According to r²SCAN, NbRuRhGe (I-4m2) has a real part of the dielectric function at 633 nm of 15 and an imaginary part of the relative permittivity at 633 nm of 28.

At the r²SCAN level, Mg4Pt2Ag3 (C2/m) shows a real part of the dielectric function at 633 nm of -14 and an imaginary part of the relative permittivity at 633 nm of 6.5.

According to r²SCAN, MgHf$_4$Zr$_5$ (P4/mmm) has a real part of the dielectric function at 633 nm of -5.9 and an imaginary part of the relative permittivity at 633 nm of 20.

According to r²SCAN, BaCu7Zn5 (Imm2) has a real part of the dielectric function at 633 nm of -17 and an imaginary part of the relative permittivity at 633 nm of 13.

At the r²SCAN level, Ca$_2$ScRh$_4$As$_3$ (P-4m2) shows a real part of the dielectric function at 633 nm of 4.2 and an imaginary part of the relative permittivity at 633 nm of 17.

According to r²SCAN, Ho$_3$In$_5$ (Cmcm) has a real part of the dielectric function at 633 nm of -3.1 and an imaginary part of the relative permittivity at 633 nm of 21.

At the r²SCAN level, Pd$_8$SiP$_2$ (C2/m) shows a real part of the dielectric function at 633 nm of -1.6 and an imaginary part of the relative permittivity at 633 nm of 20.

At the r²SCAN level, Y$_3$PtCu$_3$ (Imm2) shows a real part of the dielectric function at 633 nm of -9.0 and an imaginary part of the relative permittivity at 633 nm of 11.

At the r²SCAN level, YWC$_2$ (Pnma) shows a real part of the dielectric function at 633 nm of 6.1 and an imaginary part of the relative permittivity at 633 nm of 19.

According to r²SCAN, Sc3Pd5In (P63/mcm) has a real part of the dielectric function at 633 nm of -2.7 and an imaginary part of the relative permittivity at 633 nm of 13.

At the r²SCAN level, Mg$_6$Rh$_5$Cu (Immm) shows a real part of the dielectric function at 633 nm of -8.7 and an imaginary part of the relative permittivity at 633 nm of 18.

According to r²SCAN, LaRh$_2$GaAs (P4/nmm) has a real part of the dielectric function at 633 nm of 0.55 and an imaginary part of the relative permittivity at 633 nm of 14.